{"compound": "tetragonal C3Ge5", "space_group": "#115", "method": "PBEsol", "lowest zone-center optical phonon frequency (negative if imaginary) [cm-1]": -670.5}
{"compound": "monoclinic AsBa4BrSe2", "space_group": "#10", "method": "HSE06", "lowest zone-center optical phonon frequency (negative if imaginary) [cm-1]": 51.56}